DFT results

Within DD-r²SCAN, Na on Hf's site in monoclinic HfO2 (space group P21/c) (net spin 1 μB at charge 0 and 0 μB at charge -1, in a metastable form at charge 0) is found to have a transition level above valence band (0/-1) of 1.56 eV and a transition level below conduction band (0/-1) of 5.02 eV. Within LC-ωPBE-D3(BJ)/SMD//B3LYP-D4, the aqueous cleavage of the Si-Si bond of SiH2-Si on an edge of a ten-atom cage cut from silicon and capped with H, as on a (100) face (a cluster model of silicon) by F⁻ (3 further explicit waters, etchant at 1 mol/L, direct path with no adduct) (remark: this method missed its lab check) is found to have a Gibbs energy barrier at 25 °C (largest rise from the reactants or any minimum reached first) of 116.6 kJ/mol and a log10 of the Eyring rate per bond in s⁻¹ (25 °C, 1 mol/L of etchant) of -7.6. Hf(NEtMe)4 adsorbed on Si(100)-(2×1), with one H on each dimer atom (molecular adsorption, coverage 0.42 nm⁻²) was studied in r²SCAN+rVV10, where its net Bader charge on the adsorbate equals -0.01 e and its vacuum level shift on adsorption equals -0.13 eV. Within r2SCAN, interstitial H in amorphous In-Ga-Zn oxide (In:Ga:Zn = 1:3:6) (charge -1, with H bonded to Zn at 1.67 Å, Ga at 1.92 Å, Zn at 2.11 Å, and 2.25 Å from the nearest O) (remark: a learned potential made the glass; this method's wavenumbers just missed their lab check) is found to have a highest harmonic wavenumber of H of 1633 cm-1 and a Bader charge of H of -0.51 e. Within harmonic transition-state theory on r²SCAN+rVV10//rev-vdW-DF2, the reaction chain-C6* → CCCC* + C2* on Si-terminated MnP-type RhSi(011) (axes b < a < c) (chain-C6: a chain of bare carbon atoms) (remark: the same calculation in rev-vdW-DF2 missed its lab check on barriers) is found to have a log10 of the forward rate constant in s⁻¹ (200 °C) of -6.4, a log10 of the forward rate constant in s⁻¹ (300 °C) of -2.9, a log10 of the forward rate constant in s⁻¹ (400 °C) of -0.5 and a log10 of the backward rate constant in s⁻¹ (300 °C, per site at unit coverages) of 0.4. Within rev-vdW-DF2, N2H4* → 2 NH2* on Cp-precovered Mo(110) (1.7 Cp/nm²) (lateral cell area: 1.75 nm²) (remark: this method missed its lab check on clean surfaces' barriers; the clean surface's cell may differ in width) is found to have an energy of the transition state less that on the clean surface, both relative to the gas of 0.25 eV. CHCHC(O)CHCC adsorbed on Rh(211) was studied in r²SCAN+rVV10//rev-vdW-DF2 (remark: the same calculation in rev-vdW-DF2 missed its lab check; the slab's lower magnetic state isn't used), where its formation energy (against CH4(g), H2O(g) and H2(g)) equals 6.96 eV. Within transition-state theory on rev-vdW-DF2//r²SCAN+rVV10, the reaction O-H* + MoCl5 → O-MoCl4* + HCl at a full inhibitor layer of butyl(dimethylamino)dimethylsilane (bound by SiMe2(nBu)(NMe2) + H* → SiC6H15* + C2H7N; 2.1 per nm²) on a-SiO2 with a surface OH coverage of 4.1 per nm² (at a gas pressure of 10 Pa, in a 1.45 nm² simulation cell) (remark: not checked against measurements; from a constrained structure, not a true saddle; one patch of a glass that a learned potential made; the slab has a lower form; with estimated vibrations) is found to have a Arrhenius activation energy of the reaction from the adsorbed state (400 °C) of 1.17 eV, a log10 of the rate constant of the reaction from the adsorbed state in s⁻¹ (400 °C) of 3.4, a log10 of the reverse rate constant in s⁻¹ (400 °C) of 11.2 and a log10 of the reaction probability per collision (400 °C) of -9.7. Within r²SCAN ΔSCF on r²SCAN+rVV10 geometries, a C atom (in C9H17N2O3Zr; bonded to 3 H and N; one of 4 alike) of the adsorbed product of the step O-Zr(C5H5)(NMe2)2* + O3 → O-Zr(NMe2)2(C5H5O3)* (earlier: ZrCp(NMe2)3 binds at O-H and loses NMe2 as HNMe2) on hydroxylated monoclinic ZrO2(-111) surface (4.5 bridging OH/nm²) (adsorbed at a surface density of 0.75 × 10¹⁴ per cm²) (remark: not checked against measurements; the product may have lower forms) is found to have a core-level C 1s binding-energy shift (relative to C bonded to 3 H and N in gaseous ZrCp(NMe2)3) of -0.92 eV, an initial-state part of the C 1s shift (relative to C bonded to 3 H and N in gaseous ZrCp(NMe2)3) of 0.22 eV and a final-state (screening) part of the C 1s shift (relative to C bonded to 3 H and N in gaseous ZrCp(NMe2)3) of -1.14 eV. Within r2SCAN, a carbon interstitial (C_i) in cubic Dy2O3 (dysprosium(III) oxide) (space group Ia-3) (remark: the spin is unsure; a lower state may be missing) is found to have a unpaired electrons (charge +4) of 0.0, a unpaired electrons (charge +3) of 1, a unpaired electrons (charge +2) of 0.0, a unpaired electrons (charge +1) of 1, a unpaired electrons (charge 0) of 2 and a unpaired electrons (charge -1) of 1. Within rev-vdW-DF2//r²SCAN+rVV10, a full inhibitor layer of trimethylamine (bound by NMe3 → C3H8N* + ½ H2) on clean TiN(100) (2.8 molecules per nm² in a 1.78 nm² surface cell) (remark: r2SCAN+rVV10 missed its lab check on layers' densities and losses; its electronic state is in doubt; this layer may not form) is found to have a mean reaction energy per molecule of -0.26 eV and a reaction energy of putting back the most weakly held molecule of -0.17 eV. The band of the bend of NH bonded to two Si (mixed with the antisymmetric Si-N stretch of NH bonded to two Si; 9 modes per cell) on β-Si3N4(0001) with 6.0 Cl and 6.0 NH per nm² (A_cell = 1.5 nm²) was studied in r²SCAN+rVV10 (remark: such values missed their lab check in r2SCAN+rVV10), where its harmonic wavenumber of the band's lowest mode equals 1180 cm-1, its harmonic wavenumber of the band's highest mode equals 1206 cm-1, its harmonic wavenumber (as seen by a field normal to the surface) equals 1206 cm-1 and its harmonic wavenumber (as seen by a field parallel to the surface) equals 1186 cm-1.